| Formula | Space group | System | Functional | Electron affinity χ [eV] |
|---|---|---|---|---|
| 3C-SiC | F-43m | (110) surface, 6.2 Å film, hydrogen-capped | DFT-PBEsol | 2.82 |